First-principles data

* PtAg4Sn (#12): PET-OMat-S (machine-learned potential) Hill shear modulus 23.85 GPa, E_Hill 66.14 GPa, Poisson's ratio νH in the Hill approximation 0.386, polycrystalline longitudinal sound velocity 3.371 km s⁻¹, vt (polycrystal) 1.451 km s⁻¹, Debye temperature from elastic constants 185.5 K
* LaLuCu2O2Te2 (#99): SevenNet-0 (machine-learned potential) V/N 19.5 Å3/atom
* TiCr3Al2 (P4/mmm): PET-OMat-S (machine-learned potential) V/N 14.3 Å3/atom
* ZrPtS3Se (#8): DD-r²SCANH calculated VBM–CBM gap 0.95 eV
* CrCo2 (#71): DFT-HSE06 (remark: doubtful: the cell isn't fully relaxed) mean density of states in a window of roughly ±0.4 eV centred on EF 0.403 states/eV per atom, spin polarization near the Fermi level -15.55 %, maximum local spin moment 3.645 Bohr magnetons
* C2GeSi5 (P3m1): DFT-HSE06 calculated VBM–CBM gap 0.00 eV
* beta-HfMo2O8 (#15): DFT-r2SCAN (remark: doubtful: the cell may not be fully relaxed; without LO-TO splitting) highest phonon wavenumber at q = 0 (without LO–TO splitting) 1025 cm⁻¹
* Pb2MgS3 (#164): DFT (LDA) electron effective mass m* 0.26 m₀